| formula | case | method | remark | shortest edge length of the pseudo-cubic unit cell [Å] | intermediate pseudocubic lattice parameter [Å] | max(apc, bpc, cpc) [Å] |
|---|---|---|---|---|---|---|
| HfO2 in the tetragonal P42/nmc structure with Ni replacing 6.25% of the cations, charge-balanced by vacancies on 3.12% of the O sites | cell and ions relaxed to zero stress, single Hf30Ni2O62 SQS cell | DFT-r2SCAN | not checked against measurements; the tetragonal cell is distorted, and is tetragonal only on average | 5.065 | 5.071 | 5.154 |
| HfO2, tetragonal, S.G. P42/nmc, 3.12% of cation sites occupied by Ti | cell and ions relaxed to zero stress, single Hf31TiO64 SQS cell | DFT-r2SCAN | not checked against measurements | 5.054 | 5.054 | 5.203 |
| Mg-doped m-HfO2 (P21/c), 3.12 cat% Mg, with 1.56% compensating O vacancies | in-plane lattice fixed to the polar phase's (111) plane at 0% biaxial strain, most stable orientation of this phase, one Hf31MgO63 special quasirandom structure | DFT-r2SCAN | not checked against measurements; the monoclinic phase is strongly distorted | 5.056 | 5.171 | 5.400 |
| Ce-doped m-ZrO2 (P21/c), 6.25 cat% Ce | cell and ions relaxed to zero stress, single Zr30Ce2O64 SQS cell | DFT-HSE06 | not checked against measurements | 5.178 | 5.211 | 5.353 |